Simulation summary

formula	space group	case	method	remark	result	experiment
Os2AlInO8	P-1	-	PBEsol	doubtful	reflectivity at 589 nm 22.72 %; n(589 nm) 2.645; absorption index k at 589 nm 0.636; n(193 nm) 2.208; absorption index k at 193 nm 1.075	-
zinc(II) selenide (ZnSe)	P4_2/mnm	-	r2SCAN	doubtful: the k-mesh, or the interpolation on it, may be too coarse	reflectivity at 589 nm 22.22 %; n(589 nm) 2.783; absorption index k at 589 nm 0.042	ZnSe (F-43m): refractive index 2.4 (at 2500 nm)
CuAl2-type In2Cu	I4/mcm	-	PBEsol	-	reflectivity at 589 nm 82.81 %; n(589 nm) 1.808; absorption index k at 589 nm 5.847; n(193 nm) 0.410; absorption index k at 193 nm 1.945	-
W2CoPt5	Amm2	-	r2SCAN	-	reflectivity at 589 nm 61.15 %; n(589 nm) 4.442; absorption index k at 589 nm 4.015; n(193 nm) 1.332; absorption index k at 193 nm 2.171	-
TiCu2Al	Fm-3m	-	PBEsol	-	reflectivity at 589 nm 40.57 %; n(589 nm) 2.879; absorption index k at 589 nm 2.081; n(193 nm) 1.194; absorption index k at 193 nm 2.426	-
ordered SnSTe0.5Se0.5	Pmc2_1	-	r2SCAN+D3(BJ)	-	reflectivity at 589 nm 32.37 %; n(589 nm) 3.451; absorption index k at 589 nm 0.775; n(193 nm) 1.688; absorption index k at 193 nm 2.538	-
hafnium germanate (HfGeO4)	P4/nbm	-	r2SCAN	-	reflectivity at 589 nm 12.93 %; n(589 nm) 2.123; absorption index k at 589 nm 0.000; optical absorption threshold at 10 per micron 4.778 eV	-
O1-NiO2	P-3m1	B substituting for O, 1 in 18	r2SCAN+D3(BJ)	-	reflectivity at 589 nm 38.18 %; n(589 nm) 3.495; absorption index k at 589 nm 1.551; n(193 nm) 1.067; absorption index k at 193 nm 1.327	-
Na3TeF	Pm-3m	I substituting for Te, 1 in 8	r2SCAN	doubtful	reflectivity at 589 nm 6.396 %; n(589 nm) 1.603; absorption index k at 589 nm 0.274; n(193 nm) 1.751; absorption index k at 193 nm 1.233	-
Li3ZnAg3	Amm2	-	r2SCAN	-	reflectivity at 589 nm 88.52 %; n(589 nm) 0.607; absorption index k at 589 nm 4.309; n(193 nm) 0.792; absorption index k at 193 nm 1.367	-
Ti4NbVSi4	P4/m	-	PBEsol	-	reflectivity at 589 nm 51.89 %; n(589 nm) 3.462; n(193 nm) 1.945; absorption index k at 193 nm 2.429	-
TaSn3S6Se2	Pm	-	r2SCAN	-	reflectivity at 589 nm 22.87 %; n(589 nm) 2.681; absorption index k at 589 nm 0.594; n(193 nm) 2.378; absorption index k at 193 nm 2.235	-
OsInO4	P2_1/c	-	r2SCAN	-	reflectivity at 589 nm 22.59 %; n(589 nm) 2.802; absorption index k at 589 nm 0.149; n(193 nm) 2.007; absorption index k at 193 nm 1.170	-
platinum monoboride (PtB)	Fmmm	-	MVS	-	reflectivity at 589 nm 40.04 %; n(589 nm) 3.757; absorption index k at 589 nm 1.560; n(193 nm) 1.618; absorption index k at 193 nm 1.878	-
α-PbO2-type germanium oxide	-	-	HSE06+BSE	-	reflectivity at 589 nm 12.17 %; n(589 nm) 2.071	GeO2 (quartz, P3121): refractive index 1.735
Hf2Ti2P5	C2/m	-	r2SCAN	-	reflectivity at 589 nm 45.22 %; n(589 nm) 3.165; absorption index k at 589 nm 2.401; n(193 nm) 1.702; absorption index k at 193 nm 2.125	-